| Crystal | Case | Theory | Remark | Binding energy relative to interstitial H 4.7 Å into amorphous InGaZnO4, bound positive, Fermi level at the amorphous InGaZnO4 valence band edge [eV] |
|---|---|---|---|---|
| Ga vacancy containing extra H near the interface of amorphous Al2O3 on amorphous InGaZnO4 | depth in a-InGaZnO4 = 2.2 Å, relative to interface 1 | HSE06 | one site in one model; includes a wider rearrangement of the stack; the passivant doesn't stay bonded at the defect; an unsure charge correction; not checked against measurements | 0.14 |